Compound & Case & Method & Remark & Result \\
\hline
free-standing (100) slab of polar orthorhombic (Pca21) ZrO$_2$ with 6 cation layers & polar axis c, 1×2 cell, bare, doped with 2 Y for Zr and 1 O vacancy per 51 Å² cell, dopants in the outermost cation layer & PBEsol on r2SCAN+rVV10 geometries & not checked against measurements; the doped film is only metastable & E$_{sol}$ vs. Y$_2$O$_3$ (bixbyite, consumed) and ZrO$_2$ (monoclinic, released) 0.165 eV per Y; Δ(E$_{vac}$,near − E$_{vac}$,far) on doping (faces near to and far from the dopants) -0.90 eV \\
free-standing (100) slab of polar orthorhombic (Pca21) Hf$_{0.5}$Zr$_{0.5}$O$_2$ with 6 cation layers & polar axis c, Hf and Zr in alternate planes, 1×2 cell, bare, doped with 2 Y for Hf and 1 O vacancy per 51 Å² cell, dopants in the middle layers & r2SCAN+rVV10 & not checked against measurements; the doped film is only metastable & E$_{sol}$ vs. Y$_2$O$_3$ (bixbyite, consumed) and HfO$_2$ (monoclinic, released) 0.623 eV per Y \\
unsupported ($\bar{1}$11) nanosheet comprising 6 cationic layers of m-HfO$_2$ (P21/c) & bare, doped with 1 Y for Hf and 1 interstitial H per 44 Å² cell, dopants in the second cation layer & r2SCAN+rVV10 & not checked against measurements & solution energy (taking up bixbyite Y2O3 and H2O and giving off monoclinic HfO2) 0.132 eV per Y; Δ(E$_{vac}$,near − E$_{vac}$,far) on doping (faces near to and far from the dopants) 0.06 eV \\
a free-standing (10-10) film of 8 cation layers cut from α (corundum, R-3c) Al2O3 & indexed on a 4.8 × 4.8 × 13.0 Å cell, 2×1 cell, bare, doped with 1 Y for Al per 123 Å² cell, dopants in the outermost cation layer & LDA on r2SCAN+rVV10 geometries & not checked against measurements & solution energy (taking up bixbyite Y2O3 and giving off corundum) -0.481 eV per Y; Δ(E$_{vac}$,near − E$_{vac}$,far) on doping (faces near to and far from the dopants) -0.44 eV \\